Simulation summary

formula	symmetry	case	theory	remark	result
NbIrGa5	P4/mmm	at 15 GPa	LDA (VWN)	-	DOS within ~0.2 eV of E<sub>F</sub> 0.432 states/eV per atom
ReSeTe	#186	-	LDA	doubtful: it includes the strain energy of another functional's geometry	heat of formation 0.07 eV atom⁻¹
TiRuNi3Al3	Amm2	-	MS0	doubtful: it includes the strain energy of another functional's geometry	heat of formation -0.70 eV atom⁻¹
Ca4Bi2O	I4/mmm	+3% biaxial strain in the (100) plane	HSE06	-	calculated E<sub>g</sub>^dir 1.530 eV; E<sub>strain</sub> 13.90 meV/atom; average in-plane stress (σ<sub>xx</sub> + σ<sub>yy</sub>)/2 (tensile > 0) 2.759 GPa
MoGa6	Fm-3m	-	PET-OMat-S (machine-learned potential)	doubtful: the cell is unstable against strain in DFT	bulk elastic modulus 86 GPa
Ta5VSi4	P4/m	-	optPBE-vdW	-	DOS within ~0.2 eV of E<sub>F</sub> 0.668 states/eV per atom
SnZrBr<sub>6</sub>	#12	-	TASK	doubtful	average electron effective mass 1.20 m_0
Ti<sub>2</sub>ZrSe<sub>5</sub>Te	#156	+3% biaxial (0001) strain at constant perpendicular cell length	r²SCAN	-	calculated bandgap 0.00 eV
NaSnH	#11	-	vdW-DF	doubtful: the gap is so narrow that the bands may be crossed or inverted	calculated E<sub>g</sub>^dir 0.115 eV
Cu2ZnGa2S5	Cm	-	PBEsol	-	average electron effective mass 0.13 m_0
β-Cu<sub>3</sub>Ti	-	-	r2SCAN+SOC	doubtful: it includes the strain energy of another functional's geometry	heat of formation -0.10 eV atom⁻¹
Rb<sub>2</sub>SnPbAsBi	#6	-	HSE06	-	calculated bandgap 0.42 eV
Sc<sub>4</sub>AgZn<sub>2</sub>In	#166	-	r²SCAN	-	lattice constant a 4.834 angstrom; lattice parameter c 23.68 angstrom; mass per unit volume 5.545 g/cm³; average nearest-neighbor distance 2.902 angstrom
TbMnSb<sub>2</sub>	#129	(001) in-plane biaxial strain of +2.4%	PBEsol+DMFT	-	maximum long-time d-shell magnetic moment in the paramagnetic phase 3.418 μB; largest equal-time local magnetic moment of any d shell 3.579 μB
K<sub>2</sub>CdSnBr<sub>6</sub>	#146	-	HSE06	-	average electron effective mass 0.38 m_0
C26H8Br2F14N2O4	P-1	at 1 GPa	rVV10	-	calculated E<sub>g</sub>^dir 1.706 eV